Computed values

compound, symmetry, case, experiment, method, result
PbBr2, P42/mnm, "+1% equibiaxial strain in (001), other strain components zero", unstrained PbBr2 (Pnma): band gap 4.23 eV (from exciton spectrum), PBE, calculated band-gap energy 2.46 eV
FePtPd2Ni4, Pmm2, under biaxial strain of -0.5% in the (010) plane, -, EAM (force field), volume per atom 12.4 Å3/atom